{"formula": "initially bare ZrN(100), after adsorbing 1.2 Cl per nm²", "case": "0.84 nm² cell", "xc": "r2SCAN+rVV10", "remark": "from a provisional projection", "arithmetic mean of the Cl-Zr ICOHP over added Cl atoms bonded to 1 Zr [eV]": -4.34, "average Cl–Zr ICOBI of added Cl atoms coordinated to 1 Zr": 0.70}